Cu2CdGeTe2S2 (space group No. 5) was studied in a calculation of effective masses (r²SCAN on HSE06's structure, without spin-orbit coupling), where its mean hole effective mass mh* equals 0.63 m_0, its smallest principal effective mass of holes equals 0.40 m_0, its highest hole effective mass in any crystal direction equals 1.67 m_0, its m*_DOS,h equals 0.91 m_0, its energy separation between the highest and second-highest valence bands at the VBM k-point equals 0.05 eV and its closest approach in energy of the top valence band to the next lower band around the VBM equals 0.02 eV.